Within r2SCAN, Br-doped wurtzite CdS (P6₃mc) with Br on 1.39% of the S sites (2.8×10²⁰ cm⁻³) (periodic array of neutral dopants, at the undoped r2SCAN+rVV10 lattice, no spin-orbit coupling) (remark: not checked against measurements) is found to have an E_F − E_C of 0.675 eV.

F-43m BAs containing 5.7×10²⁰ cm⁻³ of Si_B defects (1.56% of B sites) (periodic array of neutral dopants, at the undoped r2SCAN lattice, no spin-orbit coupling) was studied in LAK on r2SCAN geometries (remark: not checked against measurements), where its E_F − E_C equals 0.185 eV.

Within LAK on r2SCAN geometries, BAs (F-43m) with Te on 3.12% of the As sites (1.1×10²¹ cm⁻³) (periodic array of neutral dopants, at the undoped r2SCAN lattice, no spin-orbit coupling) (remark: not checked against measurements) is found to have a Fermi energy measured from the bottom of the conduction band in the dopant-free host with as many added electrons and a uniform neutralizing background of 0.292 eV.

Within LAK on r2SCAN geometries, MgZnO2 (Pmc21) with Zr on 6.25% of the Mg sites (1.3×10²¹ cm⁻³) (ordered alloy, periodic array of neutral dopants, at the undoped r2SCAN lattice, no spin-orbit coupling) (remark: not checked against measurements) is found to have an E_F − E_C of 1.508 eV.

Within HSE06 on r2SCAN geometries, 4H-SiC:Bi (P63mc, 1.56% of C sites, [Bi] = 7.6×10²⁰ cm⁻³) (periodic array of neutral dopants, site beside 4 Si (hexagonal), at the undoped r2SCAN lattice, site symmetry 3m, no spin-orbit coupling) (remark: not checked against measurements; another form is close in energy, and other methods may prefer it) is found to have a Fermi energy measured from the bottom of the conduction band in the dopant-free host with as many added electrons and a uniform neutralizing background of 0.291 eV.

Within r2SCAN, Hf-doped α-Ga2O3 (R-3c) with 3.12% of the Ga sites substituted (1.3×10²¹ cm⁻³) (periodic array of neutral dopants, at the undoped r2SCAN lattice, no spin-orbit coupling) (remark: not checked against measurements) is found to have an E_F − E_C of 1.244 eV.

Within TASK on r2SCAN geometries, R-3c α-Ga2O3 with 1.04% Cl_O (Cl concentration 6.5×10²⁰ cm⁻³) (periodic array of neutral dopants, at the undoped r2SCAN lattice, no spin-orbit coupling) (remark: not checked against measurements) is found to have a Fermi level relative to the conduction band minimum in the rigid-band model of the undoped host with the same number of electrons of 0.822 eV and a g(E_F) of the undoped host in the rigid-band model at equal electron concentration of 1.4e+21 per eV per cm³.

Zn2SnO4 (P4122), with 3.12% of O replaced by F (1.5 × 10^21 cm^-3) (periodic array of neutral dopants, site beside 3 Zn and 1 Sn, at the undoped r2SCAN lattice, site symmetry 1, no spin-orbit coupling) was studied in r2SCAN (remark: not checked against measurements; another form is close in energy, and other methods may prefer it), where its E_F − E_C equals 1.366 eV.

Zn2SnO4 (P4122) with W on 3.12% of the Zn sites (7.7×10²⁰ cm⁻³) (periodic array of neutral dopants, site beside 6 O, at the undoped r2SCAN lattice, site symmetry 2, no spin-orbit coupling) was studied in TASK on r2SCAN geometries (remark: not checked against measurements), where its Fermi energy measured from the bottom of the conduction band in the dopant-free host with as many added electrons and a uniform neutralizing background equals 0.893 eV.

cubic BN (F-43m) with Se on 1.56% of the N sites (1.3×10²¹ cm⁻³) (periodic array of neutral dopants, at the undoped r2SCAN lattice, no spin-orbit coupling) was studied in LAK on r2SCAN geometries (remark: not checked against measurements), where its E_F − E_C equals 0.422 eV.

GaAlAs2:Se (P-4m2, [Se] = 3.4×10²⁰ cm⁻³, 1.56% of As sites) (ordered alloy, periodic array of neutral dopants, at the undoped r2SCAN lattice, no spin-orbit coupling) was studied in r2SCAN (remark: not checked against measurements), where its Fermi level relative to the conduction band minimum in the rigid-band model of the undoped host with the same number of electrons equals 0.357 eV and its g(E_F) of the undoped host in the rigid-band model at equal electron concentration equals 3.3e+21 per eV per cm³.

AlP (F-43m) with Sn on 3.12% of the Al sites (7.6×10²⁰ cm⁻³) (periodic array of neutral dopants, at the undoped r2SCAN lattice, no spin-orbit coupling) was studied in TASK on r2SCAN geometries (remark: not checked against measurements), where its Fermi level relative to the conduction band minimum in the rigid-band model of the undoped host with the same number of electrons equals 0.370 eV and its g(E_F) of the undoped host in the rigid-band model at equal electron concentration equals 3.5e+21 per eV per cm³.

In2O3:Ge (Ia-3, [Ge] = 4.8×10²⁰ cm⁻³, 1.56% of In sites) (periodic array of neutral dopants, site beside 6 O, at the undoped r2SCAN lattice, site symmetry -3, no spin-orbit coupling) was studied in r2SCAN (remark: not checked against measurements; another form is close in energy, and other methods may prefer it), where its E_F − E_C equals 0.847 eV.

Within LAK on r2SCAN geometries, MgZnO2 (Pmc21) with Si on 6.25% of the Zn sites (1.3×10²¹ cm⁻³) (ordered alloy, periodic array of neutral dopants, at the undoped r2SCAN lattice, no spin-orbit coupling) (remark: not checked against measurements) is found to have a Fermi energy measured from the bottom of the conduction band in the dopant-free host with as many added electrons and a uniform neutralizing background of 1.560 eV.

Within LAK on r2SCAN geometries, Cl-doped wurtzite CdS (P6₃mc) with Cl on 2.78% of the S sites (5.5×10²⁰ cm⁻³) (periodic array of neutral dopants, at the undoped r2SCAN+rVV10 lattice, no spin-orbit coupling) (remark: not checked against measurements) is found to have a Fermi level relative to the conduction band minimum in the rigid-band model of the undoped host with the same number of electrons of 0.887 eV and a g(E_F) of the undoped host in the rigid-band model at equal electron concentration of 1.3e+21 per eV per cm³.

Within LAK on r2SCAN geometries, the P6₃mc phase of GaN with 1.39% of its nitrogen atoms replaced by chlorine (6.1×10²⁰ cm⁻³) (periodic array of neutral dopants, at the undoped r2SCAN lattice, no spin-orbit coupling) (remark: not checked against measurements) is found to have a Fermi energy measured from the bottom of the conduction band in the dopant-free host with as many added electrons and a uniform neutralizing background of 1.304 eV.